Calculated properties

Calculations on a neutral Mg-on-Te antisite in Mg2TeO5 (C2/c) (48-atom cell, from the pure elements) with r2SCAN+D3(BJ) yield a formation energy of 3.43 eV. Calculations on a neutral scandium-site vacancy (site 1 of 2) in tetragonal scandium indium sulfide (Sc$_{8}$InS$_{4}$) (I4/m) (26-atom cell, from the pure elements) with MACE-MPA-0 (machine-learned potential) yield a formation energy of 1.43 eV. With r2SCAN+D3(BJ), we obtain for a neutral gold-site vacancy in cubic gold copper silicide (AuCuSi) (F$\bar{4}$3m) (24-atom cell, from the pure elements) (remark: doubtful: the cell's symmetry or starting geometry may have kept it from a lower structure) a formation energy of 1.53 eV. With DFT (r2SCAN), we obtain for neutral interstitial oxygen in trigonal cesium lithium rhodium chloride (Cs$_{2}$LiRhCl$_{6}$) (P$\bar{3}$m1) (30-atom cell, from the pure elements) a formation energy of 0.73 eV.